1. ordered Hf₀.₅Zr₀.₅O₂ in Pc, Zr vacancy defect paired with W substituting for Hf, polar orthorhombic phase, Hf and Zr in alternate (001) planes, charge -3, spin 1/2, about C1 symmetry, nucleus: Zr with 7 O at 2.03 to 2.26 Å, 3.75 Å from the atom with the most spin: DD-PBE0 on HSE06 geometries (remark: hardly checked against measurements for such a metal; the isotropic part lacks core polarization) ⁹¹Zr dipolar hyperfine term T (A∥ = a_iso + 2T) -0.89 MHz
2. monoclinic O₂Zr, Sr substituting for Zr paired with Si substituting for Zr, charge -1, spin 1/2, about C1 symmetry, nucleus: Zr with 7 O at 2.03 to 2.24 Å, 2.21 Å from the atom with the most spin: HSE06 hybrid DFT (remark: this charge is never the stable one; the isotropic part lacks core polarization) ⁹¹Zr dipolar hyperfine term T (A∥ = a_iso + 2T) 0.48 MHz